| crystal | system | functional | remark | result |
|---|---|---|---|---|
| α-cristobalite SiO2(101) with 4.9 single silanols per nm² | band of the Si-O stretch of OH bonded to Si (mixed with the bend of OH bonded to Si; motion of the slab's own bonds; the lower in wavenumber of 2 such; one mode per cell) at the reacting site before the step O-Hf(C5H5)2Cl* + H2O → O-Hf(C5H5)2(OH)* + HCl (earlier: HfCp2Cl2 binds at O-H and loses Cl as HCl), 1.6 nm² cell | DFT (PBEsol) | not checked against measurements; rough, from few k-points | infrared intensity (per cell, summed over both in-plane directions) 68 km/mol |
| Si(111) with each topmost Si atom capped by a single CH₃ group | band of the Si-C stretch of CH3 bonded to Si (9 modes per cell), cell covering 1.2 square nanometres | DFT (PBEsol) | not checked against measurements | infrared intensity (per cell, field normal to the surface) 23 km/mol |